Simulation summary

Crystal & Symmetry & Theory & Largest single-site spin moment (m_max) [μ_B] \\
\hline
Bi12O6GeS11 & Cmm2 & r²SCAN & 0.674 \\